PBEsol predicts that MgRhZn [Amm2, orthorhombic] has a density of states within about 0.2 eV of the Fermi energy of 0.256 states/eV per atom, a G$_{VRH}$ of 57.81 GPa, a VRH-averaged elastic modulus E of 149.8 GPa, a ν$_{H}$ of 0.296, a longitudinal wave velocity of the polycrystalline aggregate of 5.196 km/s and a transverse wave speed c$_{T}$ in a polycrystalline solid of 2.798 km/s. HSE06 predicts that CaAuCu4 [F-43m] has a density of states within about 0.2 eV of the Fermi energy of 0.376 states/eV per atom. LDA gives Al$_{5}$PtZn [P4/mmm, tetragonal] a density of states within about 0.2 eV of the Fermi energy of 0.384 states/eV per atom. HSE06 gives Nb2W2C3 [R3m] a density of states within about 0.2 eV of the Fermi energy of 0.342 states/eV per atom. PBEsol gives N$_{3}$Sc$_{2}$Zr [Immm, orthorhombic] ([010] axis strained uniaxially by -0.5%) a density of states within about 0.2 eV of the Fermi energy of 0.185 states/eV per atom, a strain-induced change in total energy of 0.406 meV atom⁻¹ and a uniaxial stress σ (positive in tension) of -2.361 GPa. r2SCAN predicts that Al$_{7}$Ir [Cmmm, orthorhombic] has a density of states within about 0.2 eV of the Fermi energy of 0.308 states/eV per atom, a G$_{VRH}$ of 52.51 GPa, a VRH-averaged elastic modulus E of 138.7 GPa, a ν$_{H}$ of 0.321, a longitudinal wave velocity of the polycrystalline aggregate of 6.135 km/s and a transverse wave speed c$_{T}$ in a polycrystalline solid of 3.152 km/s. r2SCAN gives Cu2Sb-type AlGeMn [P4/nmm, tetragonal] (P = 20 GPa) a density of states within about 0.2 eV of the Fermi energy of 0.270 states/eV per atom, a spin polarization around the Fermi energy of 28.86 % and a maximum spin magnetic moment on a single atom of 2.260 μB. As measured, AlGeMn (Cu2Sb type, P4/nmm) at ambient pressure has an ordered moment of 1.7 μB (for Mn, M(I) site). LDA gives 1T-PdSe$_{2}$ (P = 1 GPa) a density of states within about 0.2 eV of the Fermi energy of 0.415 states/eV per atom and a Fermi-surface average of v$_{F}$ of 5.658 10⁵ m/s. r²SCAN+rVV10 predicts that CoIrNbRu [Pmmm, orthorhombic] ((001) biaxial strain, ε = +1.6%) has a density of states within about 0.2 eV of the Fermi energy of 0.766 states/eV per atom, a Fermi-surface average of v$_{F}$ of 4.297 10⁵ m/s, a strain-induced change in total energy of 10.11 meV atom⁻¹ and an average in-plane stress (tensile positive) of 7.128 GPa. PBEsol predicts that LaCaAuAg [F-43m] has a density of states within about 0.2 eV of the Fermi energy of 0.728 states/eV per atom, a Fermi-surface average of v$_{F}$ of 4.507 10⁵ m/s, a G$_{VRH}$ of 22.41 GPa, a VRH-averaged elastic modulus E of 60.01 GPa, a second-order elastic constant C$_{11}$ of 87.07 GPa and a second-order elastic constant C$_{12}$ of 49.63 GPa. LAK predicts that CInMoTi [P6$_{3}$mc, hexagonal] has a density of states within about 0.2 eV of the Fermi energy of 0.397 states/eV per atom. r2SCAN gives Au4AgIn [C2/m] (+0.8% uniaxial strain along [001]) a density of states within about 0.2 eV of the Fermi energy of 0.296 states/eV per atom, a strain-induced change in total energy of 0.265 meV atom⁻¹ and a uniaxial stress σ (positive in tension) of 0.359 GPa. rMS-RPBEl predicts that ZnAu2Al [P4/mmm] has a density of states within about 0.2 eV of the Fermi energy of 0.224 states/eV per atom and a Fermi-surface average of v$_{F}$ of 13.08 10⁵ m/s. optB88-vdW predicts that GeSiTa$_{2}$Zr$_{2}$ [P4mm, tetragonal] has a density of states within about 0.2 eV of the Fermi energy of 0.676 states/eV per atom. r2SCAN predicts that Ba$_{2}$CdCu [R3m, rhombohedral] has a density of states within about 0.2 eV of the Fermi energy of 0.879 states/eV per atom and a Fermi-surface average of v$_{F}$ of 3.782 10⁵ m/s. HSE06 predicts that GaVZn$_{2}$ [P4/mmm, tetragonal] has a density of states within about 0.2 eV of the Fermi energy of 0.242 states/eV per atom, a Fermi-surface average of v$_{F}$ of 5.798 10⁵ m/s, a G$_{VRH}$ of 83.81 GPa, a VRH-averaged elastic modulus E of 206.4 GPa, a second-order elastic constant C$_{11}$ of 235.3 GPa and a second-order elastic constant C$_{12}$ of 81.51 GPa.